Simulation summary

HSE06 run on diplatinum silicide (Pt2Si) in P31m, #157, Nb substituting for Pt (Nb_Pt) (11-fold site), 1 out of 18 finished: density of electronic states g(E) within roughly 0.4 eV on either side of the Fermi level = 0.236 states/eV per atom